Computed values

Within GGA-PBEsol, Ca_{K} (9-fold site) in KInBr3 [P-3, #147] (1/8 substitution) is found to have a ΔE_sub of -0.3 eV.